DFT results

r2SCAN+rVV10 predicts that NiIr3 (space group P4/mmm) has a density of states within about 0.2 eV of the Fermi energy of 0.952 states/eV per atom and a Fermi-surface average of v_F of 4.660 10⁵ m/s.
LDA gives InZrSc (space group I4mm) a density of states within about 0.2 eV of the Fermi energy of 0.732 states/eV per atom and a Fermi-surface average of v_F of 3.369 10⁵ m/s.